First-principles data

DD-RSH-CAM gives vanadium (V, which isn't a vacancy) on Mg's site in rutile MgF2 (space group P42/mnm) (remark: this method missed its lab check on levels) a zero-phonon line energy E<sub>ZPL</sub> for capture of a hole by the defect with charge 0 of 8.04 eV, a relaxation energy for hole capture in charge state 0 of 1.93 eV, a mean phonon energy ħω for hole capture at q = 0 of 63 meV, a HR factor S, lower limit (h⁺ capture, charge state 0) of 30.4, a classical hole capture barrier (q = 0) of 4.84 eV and a PL band maximum ħω_max for radiative capture of a VBM hole in charge state 0 of 6.11 eV.

hybrid DFT (HSE06) gives Al-site vanadium in Ga<sub>7</sub>AlAs<sub>8</sub> (space group #216) (atomically ordered alloy) (remark: this method missed its lab check on levels) a zero-phonon line energy E<sub>ZPL</sub> for capture of a hole by the defect with charge -1 of 1.33 eV, a relaxation energy for hole capture in charge state -1 of 0.16 eV, a mean phonon energy ħω for hole capture at q = -1 of 22 meV, a HR factor S, lower limit (h⁺ capture, charge state -1) of 7.1, a classical hole capture barrier (q = -1) of 2.21 eV and a PL band maximum ħω_max for radiative capture of a VBM hole in charge state -1 of 1.17 eV.

hybrid DFT (HSE06) gives the point defect Sn<sub>Zn</sub> in MgZnSe<sub>2</sub> (space group #115) (atomically ordered alloy) a ZPL energy for electron capture by the +2 charge state of 1.61 eV, a lattice relaxation energy for electron capture by the +2 charge state of 0.57 eV, an average vibrational quantum for electron capture by a centre of charge +2 of 26 meV, a Huang–Rhys factor (lower bound) for electron capture in the +2 charge state of 22.0, a classical energy barrier to non-radiative electron capture by the defect in charge state +2 of 0.47 eV and a luminescence band maximum for radiative capture of an electron by the defect with charge +2 of 1.04 eV.

DD-RSH-CAM predicts that Li on Ga's site in GaAl3P4 (space group P-43m) (an ordered alloy) (remark: not converged with the cell's size) has a ZPL energy for electron capture by the -1 charge state of 1.53 eV, a lattice relaxation energy for electron capture by the -1 charge state of 0.42 eV, an average vibrational quantum for electron capture by a centre of charge -1 of 38 meV, a Huang–Rhys factor (lower bound) for electron capture in the -1 charge state of 11.0, a classical energy barrier to non-radiative electron capture by the defect in charge state -1 of 0.74 eV and a luminescence band maximum for radiative capture of an electron by the defect with charge -1 of 1.11 eV.

r2SCAN+rVV10 with HSE06 band edges predicts that the point defect Be<sub>Mo</sub> in alpha-MoTe<sub>2</sub> (remark: not converged with the cell's size; a charge may not be stable) has a zero-phonon line energy E<sub>ZPL</sub> for capture of a hole by the defect with charge -1 of 0.64 eV, a relaxation energy for hole capture in charge state -1 of 0.14 eV, a mean phonon energy ħω for hole capture at q = -1 of 15 meV, a HR factor S, lower limit (h⁺ capture, charge state -1) of 9.0, a classical hole capture barrier (q = -1) of 0.46 eV and a FWHM at 300 K of the luminescence from hole capture by a centre of charge -1 of 0.20 eV.

hybrid DFT (HSE06) gives the point defect Ru<sub>i</sub> in Si<sub>2</sub>CN<sub>4</sub> (space group #41) (remark: a lower state may be missing; this method missed its lab check on levels) a ZPL energy for electron capture by the +1 charge state of 3.25 eV, a lattice relaxation energy for electron capture by the +1 charge state of 1.72 eV, an average vibrational quantum for electron capture by a centre of charge +1 of 58 meV, a Huang–Rhys factor (lower bound) for electron capture in the +1 charge state of 29.4, a classical energy barrier to non-radiative electron capture by the defect in charge state +1 of 0.34 eV and a luminescence band maximum for radiative capture of an electron by the defect with charge +1 of 1.53 eV.

hybrid DFT (HSE06) predicts that Sb on Al's site in Ga3AlP4 (space group P-43m) (an ordered alloy) has a zero-phonon line energy E<sub>ZPL</sub> for capture of a hole by the defect with charge +1 of 1.23 eV, a relaxation energy for hole capture in charge state +1 of 0.27 eV, a mean phonon energy ħω for hole capture at q = +1 of 37 meV, a HR factor S, lower limit (h⁺ capture, charge state +1) of 7.4, a classical hole capture barrier (q = +1) of 0.83 eV and a PL band maximum ħω_max for radiative capture of a VBM hole in charge state +1 of 0.96 eV.

r2SCAN with HSE06 band edges predicts that the point defect Ta<sub>Al</sub> in luzonite Ga<sub>3</sub>AlAs<sub>4</sub> (atomically ordered alloy) has a ZPL energy for electron capture by the +1 charge state of 1.01 eV, a lattice relaxation energy for electron capture by the +1 charge state of 0.09 eV and an emission linewidth at 300 K for electron capture by the +1 charge state of 0.16 eV.

r2SCAN with HSE06 band edges gives the point defect Ir<sub>Sc</sub> in cubic Sc<sub>2</sub>O<sub>3</sub> (8a site, CN = 6 (O), d<sub>avg</sub> = 2.12 Å) a ZPL energy for electron capture by the +1 charge state of 3.32 eV, a lattice relaxation energy for electron capture by the +1 charge state of 0.75 eV, an average vibrational quantum for electron capture by a centre of charge +1 of 77 meV, a Huang–Rhys factor (lower bound) for electron capture in the +1 charge state of 9.7, a classical energy barrier to non-radiative electron capture by the defect in charge state +1 of 2.21 eV and an emission linewidth at 300 K for electron capture by the +1 charge state of 0.59 eV.

DD-RSH-CAM predicts that interstitial Cr in Al4Sb3As (space group P-43m) (an ordered alloy) (remark: a lower state may be missing; a charge may not be stable; this method missed its lab check on levels) has a ZPL energy for electron capture by the +2 charge state of 1.31 eV, a lattice relaxation energy for electron capture by the +2 charge state of 0.11 eV, an average vibrational quantum for electron capture by a centre of charge +2 of 30 meV, a Huang–Rhys factor (lower bound) for electron capture in the +2 charge state of 3.7, a classical energy barrier to non-radiative electron capture by the defect in charge state +2 of 3.28 eV and a luminescence band maximum for radiative capture of an electron by the defect with charge +2 of 1.20 eV.

r2SCAN+rVV10 with HSE06 band edges predicts that Rh on Mo's site in 3R-MoS2 (space group R3m) has a zero-phonon line energy E<sub>ZPL</sub> for capture of a hole by the defect with charge -1 of 0.75 eV, a relaxation energy for hole capture in charge state -1 of 0.10 eV, a mean phonon energy ħω for hole capture at q = -1 of 23 meV, a HR factor S, lower limit (h⁺ capture, charge state -1) of 4.2, a classical hole capture barrier (q = -1) of 1.09 eV and a FWHM at 300 K of the luminescence from hole capture by a centre of charge -1 of 0.17 eV.

hybrid DFT (HSE06) gives interstitial Co in rutile GeO2 (space group P42/mnm) (remark: a lower state may be missing; this method missed its lab check on levels) a ZPL energy for electron capture by the +3 charge state of 2.33 eV, a lattice relaxation energy for electron capture by the +3 charge state of 1.33 eV, an average vibrational quantum for electron capture by a centre of charge +3 of 76 meV, a Huang–Rhys factor (lower bound) for electron capture in the +3 charge state of 17.4, a classical energy barrier to non-radiative electron capture by the defect in charge state +3 of 0.19 eV and a luminescence band maximum for radiative capture of an electron by the defect with charge +3 of 1.00 eV.

r2SCAN+rVV10 with HSE06 band edges gives the point defect Au<sub>Ge</sub> in cristobalite-like GeSe<sub>2</sub> (space group #122) a ZPL energy for electron capture by the 0 charge state of 1.68 eV, a lattice relaxation energy for electron capture by the 0 charge state of 0.17 eV, an average vibrational quantum for electron capture by a centre of charge 0 of 23 meV, a Huang–Rhys factor (lower bound) for electron capture in the 0 charge state of 7.4, a classical energy barrier to non-radiative electron capture by the defect in charge state 0 of 3.40 eV and an emission linewidth at 300 K for electron capture by the 0 charge state of 0.23 eV.

hybrid DFT (HSE06) gives the point defect Mo<sub>Al</sub> in InAl<sub>3</sub>As<sub>4</sub> (space group #215) (atomically ordered alloy) a ZPL energy for electron capture by the +1 charge state of 1.25 eV, a lattice relaxation energy for electron capture by the +1 charge state of 0.21 eV, an average vibrational quantum for electron capture by a centre of charge +1 of 27 meV, a Huang–Rhys factor (lower bound) for electron capture in the +1 charge state of 7.5, a classical energy barrier to non-radiative electron capture by the defect in charge state +1 of 1.33 eV and a luminescence band maximum for radiative capture of an electron by the defect with charge +1 of 1.05 eV.

r2SCAN with HSE06 band edges + a polaron self-interaction correction predicts that the point defect Ba<sub>Mg</sub> in MgZnO<sub>2</sub> (space group #26) (atomically ordered alloy) has a ZPL energy for electron capture by the +1 charge state of 3.30 eV, a lattice relaxation energy for electron capture by the +1 charge state of 0.59 eV, an average vibrational quantum for electron capture by a centre of charge +1 of 54 meV, a Huang–Rhys factor (lower bound) for electron capture in the +1 charge state of 10.9, a classical energy barrier to non-radiative electron capture by the defect in charge state +1 of 3.10 eV and an emission linewidth at 300 K for electron capture by the +1 charge state of 0.48 eV.

hybrid DFT (HSE06) predicts that the point defect Hf<sub>In</sub> in InAlP<sub>2</sub> (space group #115) (remark: this method missed its lab check on levels) has a zero-phonon line energy E<sub>ZPL</sub> for capture of a hole by the defect with charge 0 of 1.77 eV, a relaxation energy for hole capture in charge state 0 of 0.13 eV, a PL band maximum ħω_max for radiative capture of a VBM hole in charge state 0 of 1.64 eV and a FWHM at 300 K of the luminescence from hole capture by a centre of charge 0 of 0.19 eV.

r2SCAN with HSE06 band edges gives N on O's site in WO3 (space group P21/c) (on the 4e site with 2 W neighbours at a mean 1.97 Å) (remark: this method missed its lab check on levels) a ZPL energy for electron capture by the 0 charge state of 1.59 eV, a lattice relaxation energy for electron capture by the 0 charge state of 0.95 eV, an average vibrational quantum for electron capture by a centre of charge 0 of 76 meV, a Huang–Rhys factor (lower bound) for electron capture in the 0 charge state of 12.6 and a classical energy barrier to non-radiative electron capture by the defect in charge state 0 of 0.11 eV.

r2SCAN with HSE06 band edges + a polaron self-interaction correction gives Na on Zn's site in MgZn3Se4 (space group P-43m) (an ordered alloy) (remark: this method missed its lab check on levels) a ZPL energy for electron capture by the 0 charge state of 2.11 eV, a lattice relaxation energy for electron capture by the 0 charge state of 0.34 eV, an average vibrational quantum for electron capture by a centre of charge 0 of 24 meV, a Huang–Rhys factor (lower bound) for electron capture in the 0 charge state of 13.7, a classical energy barrier to non-radiative electron capture by the defect in charge state 0 of 2.35 eV and an emission linewidth at 300 K for electron capture by the 0 charge state of 0.32 eV.

hybrid DFT (HSE06) gives the point defect Fe<sub>i</sub> in hawleyite (CdS) (remark: a lower state may be missing; this method missed its lab check on levels) a zero-phonon line energy E<sub>ZPL</sub> for capture of a hole by the defect with charge +1 of 1.79 eV, a relaxation energy for hole capture in charge state +1 of 1.00 eV, a mean phonon energy ħω for hole capture at q = +1 of 20 meV, a HR factor S, lower limit (h⁺ capture, charge state +1) of 49.5, a classical hole capture barrier (q = +1) of 0.16 eV and a PL band maximum ħω_max for radiative capture of a VBM hole in charge state +1 of 0.79 eV.

DD-RSH-CAM gives the point defect Pt<sub>i</sub> in wurtzite InN (space group #186) (remark: an unsure finite-size correction; a lower state may be missing; this method missed its lab check on levels) a ZPL energy for electron capture by the +2 charge state of 0.34 eV, a lattice relaxation energy for electron capture by the +2 charge state of 0.88 eV, an average vibrational quantum for electron capture by a centre of charge +2 of 53 meV and a classical energy barrier to non-radiative electron capture by the defect in charge state +2 of 0.08 eV.

r2SCAN+rVV10 with HSE06 band edges gives the point defect Mn<sub>Hf</sub> in 1T-HfS<sub>2</sub> (space group #164) (remark: this method missed its lab check on levels) a zero-phonon line energy E<sub>ZPL</sub> for capture of a hole by the defect with charge -1 of 1.05 eV, a relaxation energy for hole capture in charge state -1 of 0.50 eV, a mean phonon energy ħω for hole capture at q = -1 of 28 meV, a HR factor S, lower limit (h⁺ capture, charge state -1) of 17.9, a classical hole capture barrier (q = -1) of 0.15 eV and a FWHM at 300 K of the luminescence from hole capture by a centre of charge -1 of 0.40 eV.

DD-RSH-CAM predicts that the point defect Pd<sub>Zr</sub> in HfZrO<sub>4</sub> (space group #4) (atomically ordered alloy) has a ZPL energy for electron capture by the -1 charge state of 3.79 eV, a lattice relaxation energy for electron capture by the -1 charge state of 1.47 eV, an average vibrational quantum for electron capture by a centre of charge -1 of 73 meV, a Huang–Rhys factor (lower bound) for electron capture in the -1 charge state of 20.0, a classical energy barrier to non-radiative electron capture by the defect in charge state -1 of 0.92 eV and a luminescence band maximum for radiative capture of an electron by the defect with charge -1 of 2.32 eV.

hybrid DFT (HSE06) predicts that the point defect Li<sub>Ga</sub> in GaAl<sub>7</sub>N<sub>8</sub> (space group #8) (atomically ordered alloy) has a ZPL energy for electron capture by the -1 charge state of 3.45 eV, a lattice relaxation energy for electron capture by the -1 charge state of 0.82 eV, an average vibrational quantum for electron capture by a centre of charge -1 of 75 meV, a Huang–Rhys factor (lower bound) for electron capture in the -1 charge state of 10.9, a classical energy barrier to non-radiative electron capture by the defect in charge state -1 of 2.09 eV and a luminescence band maximum for radiative capture of an electron by the defect with charge -1 of 2.63 eV.

r2SCAN with HSE06 band edges predicts that the point defect Mo<sub>Zn</sub> in Zn<sub>2</sub>SnO<sub>4</sub> (space group #91) (4a site, CN = 6 (O), d<sub>avg</sub> = 2.13 Å) (remark: a lower state may be missing; an unsure finite-size correction) has a ZPL energy for electron capture by the +3 charge state of 1.70 eV, a lattice relaxation energy for electron capture by the +3 charge state of 0.83 eV, an average vibrational quantum for electron capture by a centre of charge +3 of 69 meV, a Huang–Rhys factor (lower bound) for electron capture in the +3 charge state of 12.1, a classical energy barrier to non-radiative electron capture by the defect in charge state +3 of 0.23 eV and an emission linewidth at 300 K for electron capture by the +3 charge state of 0.60 eV.

r2SCAN with HSE06 band edges gives interstitial O in Zn4SeS3 (space group P-43m) (an ordered alloy) (remark: a lower state may be missing) a ZPL energy for electron capture by the +1 charge state of 2.64 eV, a lattice relaxation energy for electron capture by the +1 charge state of 0.40 eV, an average vibrational quantum for electron capture by a centre of charge +1 of 56 meV, a Huang–Rhys factor (lower bound) for electron capture in the +1 charge state of 7.0, a classical energy barrier to non-radiative electron capture by the defect in charge state +1 of 3.17 eV and an emission linewidth at 300 K for electron capture by the +1 charge state of 0.40 eV.

r2SCAN with HSE06 band edges predicts that the point defect Ce<sub>Al</sub> in YAG (Y<sub>3</sub>Al<sub>5</sub>O<sub>12</sub>) (space group #230) (16a site, CN = 6 (O), d<sub>avg</sub> = 1.92 Å) (remark: not checked against measurements) has a zero-phonon line energy E<sub>ZPL</sub> for capture of a hole by the defect with charge 0 of 3.98 eV, a relaxation energy for hole capture in charge state 0 of 0.95 eV, a mean phonon energy ħω for hole capture at q = 0 of 78 meV, a HR factor S, lower limit (h⁺ capture, charge state 0) of 12.3, a classical hole capture barrier (q = 0) of 2.40 eV and a FWHM at 300 K of the luminescence from hole capture by a centre of charge 0 of 0.67 eV.

r2SCAN with HSE06 band edges predicts that the point defect Bi<sub>La</sub> in rhombohedral LaAlO<sub>3</sub> (remark: a less sure level; a charge may not be stable) has a zero-phonon line energy E<sub>ZPL</sub> for capture of a hole by the defect with charge -1 of 5.04 eV, a relaxation energy for hole capture in charge state -1 of 1.07 eV, a mean phonon energy ħω for hole capture at q = -1 of 59 meV, a classical hole capture barrier (q = -1) of 3.71 eV and a FWHM at 300 K of the luminescence from hole capture by a centre of charge -1 of 0.65 eV.

hybrid DFT (HSE06) predicts that the point defect W<sub>Mg</sub> in MgAl<sub>2</sub>O<sub>4</sub> spinel (space group #227) has a zero-phonon line energy E<sub>ZPL</sub> for capture of a hole by the defect with charge +1 of 4.40 eV, a relaxation energy for hole capture in charge state +1 of 1.72 eV, a mean phonon energy ħω for hole capture at q = +1 of 65 meV, a HR factor S, lower limit (h⁺ capture, charge state +1) of 26.4, a classical hole capture barrier (q = +1) of 1.04 eV and a PL band maximum ħω_max for radiative capture of a VBM hole in charge state +1 of 2.68 eV.

r2SCAN with HSE06 band edges predicts that the point defect Pd<sub>i</sub> in CuAu-ordered GaAlAs<sub>2</sub> (space group #115) (atomically ordered alloy) (remark: a lower state may be missing) has a ZPL energy for electron capture by the +1 charge state of 1.68 eV, a lattice relaxation energy for electron capture by the +1 charge state of 0.24 eV and an emission linewidth at 300 K for electron capture by the +1 charge state of 0.27 eV.

hybrid DFT (HSE06) gives the point defect Mo<sub>Ge</sub> in Ge<sub>4</sub>Se<sub>3</sub>S (space group #2) (ordered alloy, Wyckoff position 2i with 1 S and 2 Se neighbors at an average distance of 2.53 Å) a zero-phonon line energy E<sub>ZPL</sub> for capture of a hole by the defect with charge 0 of 0.75 eV, a relaxation energy for hole capture in charge state 0 of 0.25 eV, a mean phonon energy ħω for hole capture at q = 0 of 26 meV, a HR factor S, lower limit (h⁺ capture, charge state 0) of 9.8, a classical hole capture barrier (q = 0) of 0.24 eV and a PL band maximum ħω_max for radiative capture of a VBM hole in charge state 0 of 0.49 eV.

hybrid DFT (HSE06) predicts that the point defect Ba<sub>Al</sub> in GaAlSb<sub>2</sub> (space group #115) (atomically ordered alloy) (remark: a charge may not be stable; not checked against measurements) has a ZPL energy for electron capture by the 0 charge state of 0.71 eV, a lattice relaxation energy for electron capture by the 0 charge state of 0.30 eV, an average vibrational quantum for electron capture by a centre of charge 0 of 11 meV, a classical energy barrier to non-radiative electron capture by the defect in charge state 0 of 0.14 eV, a luminescence band maximum for radiative capture of an electron by the defect with charge 0 of 0.41 eV and an emission linewidth at 300 K for electron capture by the 0 charge state of 0.30 eV.

r2SCAN with HSE06 band edges gives the point defect Co<sub>i</sub> in zinc-blende ZnS (remark: a lower state may be missing) a ZPL energy for electron capture by the +2 charge state of 2.55 eV, a lattice relaxation energy for electron capture by the +2 charge state of 0.49 eV and an emission linewidth at 300 K for electron capture by the +2 charge state of 0.39 eV.